When KNa5AlAs3 in P-1 is calculated with Slack's formula on r2SCAN's elastic constants, the Slack-model lattice thermal conductivity κL at 300 K is 1.8 W/(m K).